Calculated properties

| formula | symmetry | case | theory | remark | E_surf [J m-2] |
|---|---|---|---|---|---|
| tetragonal NbPd4 | No. 87 | (1 0 0) slab, 6.2 Å thick film | r2SCAN+rVV10 | - | 2.54 |
| GdAu2Si2 | I4/mmm | (100) surface, 6.3 Å film | HSE12s | doubtful: it includes the strain energy of another functional's geometry | 1.27 |
| orthorhombic SrMgGe | No. 62 | (1 0 0) slab, 3.9 Å thick film | optPBE-vdW | doubtful: it includes the strain energy of another functional's geometry | 0.91 |
| vacancy-ordered double perovskite Rb2ZrCl6 | - | (1 1 1) slab, 17.5 Å thick film | PBEsol | - | 0.06 |
| monoclinic CaZn3Ge2 | No. 12 | (1 0 0) slab, 21.5 Å thick film | PET-MAD-S 1.6 (machine-learned potential) | - | 0.89 |
| rhombohedral Ge3Si6C | No. 160 | (11-20) slab, 3.7 Å thick film | PBEsol | - | 0.79 |
| trigonal Ni2Ag2In5Bi | No. 156 | (11-20) slab, 9.0 Å thick film | HSE06 | doubtful: it includes the strain energy of another functional's geometry | 0.51 |
| orthorhombic FeB4 | No. 58 | (0 0 1) slab, 7.5 Å thick film | PBEsol | - | 2.87 |
| InGaTe2 | I4/mcm | (101) surface, 13.0 Å film | vdW-DF-cx | doubtful: it includes the strain energy of another functional's geometry | 0.53 |
| Cu2Al | P-3m1 | (10-10) surface, 14.2 Å film | PBEsol | doubtful: the cells may differ in a second way, such as a distortion that only some of them made, so their differences needn't come from the stated change | 1.66 |
| monoclinic TaMo10 | No. 12 | (1 0 0) slab, 11.2 Å thick film | PET-OMat-S (machine-learned potential) | - | 3.13 |
| trigonal NiSiP2 | No. 156 | (11-20) slab, 3.4 Å thick film | PBEsol | - | 1.04 |
| rhombohedral HfTiNi2Si2 | No. 160 | (11-20) slab, 4.0 Å thick film | GAM | - | 2.07 |
| hexagonal Pd6Ge2As | No. 189 | (10-10) slab, 5.9 Å thick film | r2SCAN | - | 1.42 |
| trigonal RhPt2Ga2 | No. 164 | (0001) slab, 10.4 Å thick film | r2SCAN | - | 1.42 |
| tetragonal Nb3Al2 | No. 127 | (1 0 0) slab, 7.0 Å thick film | PET-MAD-S 1.6 (machine-learned potential) | - | 2.62 |
| orthorhombic TaNiGe | No. 62 | (0 0 1) slab, 14.2 Å thick film | MACE-MPA-0 (machine-learned potential) | - | 2.24 |
| Ru5GeSi4 | P4/mmm | (110) surface, 8.3 Å film | r2SCAN | - | 1.66 |
| orthorhombic PbSn2S2Se | No. 36 | (1 1 0) slab, 17.0 Å thick film | PET-MAD-S 1.6 (machine-learned potential) | doubtful: the cells may differ in a second way, such as a distortion that only some of them made, so their differences needn't come from the stated change | 0.04 |
| tetragonal TaAu2Cu | No. 99 | (1 1 0) slab, 6.1 Å thick film | r2SCAN | - | 1.65 |
| orthorhombic In4GaTe5 | No. 71 | (0 1 0) slab, 12.3 Å thick film | PBEsol | - | 0.21 |
| tetragonal Rb2CaCl2I2 | No. 139 | (1 0 0) slab, 10.6 Å thick film | r2SCAN | - | 0.21 |
| PbSe | P63/mmc | (10-10) surface, 3.6 Å film | LDA | doubtful: it includes the strain energy of another functional's geometry | 0.52 |
| Nb4MoGe3 | I4/mcm | (101) surface, 11.3 Å film | r2SCAN | - | 1.96 |
| Sc2C | R-3m | (10-11) surface, 14.1 Å film | PBEsol | - | 1.63 |
| La2RhAs2 | P63/mmc | (11-20) surface, 4.2 Å film | r2SCAN | - | 1.03 |
| Au2Ni3Sn2 | R-3m | (10-11) surface, 11.0 Å film | PBEsol | - | 1.36 |
| monoclinic In2AlP3 | No. 8 | (0 1 0) slab, 12.2 Å thick film | PBEsol+D3(BJ) | doubtful: it includes the strain energy of another functional's geometry | 1.06 |
| tetragonal Ga2Sn2Bi | No. 127 | (1 0 0) slab, 4.3 Å thick film | LDA | doubtful: it includes the strain energy of another functional's geometry | 0.50 |
| rhombohedral BaPd2Ga | No. 166 | (11-20) slab, 6.6 Å thick film | r2SCAN+SOC | - | 0.87 |
| rhombohedral B2PSb | No. 160 | (11-20) slab, 6.9 Å thick film | TM | doubtful: it includes the strain energy of another functional's geometry | 1.23 |
| MoRh2 | Pnma | (001) surface, 16.4 Å film | r2SCAN+SOC | doubtful: it includes the strain energy of another functional's geometry | 2.96 |